Task: estimate the RPBE//rev-vdW-DF2 result for decomposition of adsorbed CHCCHCHCCH₂C to adsorbed CHCCHCHC and adsorbed CH₂C on the Ir(100) surface (remark: not checked against measurements).
Answer: reaction energy (each species adsorbed separately) 0.14 eV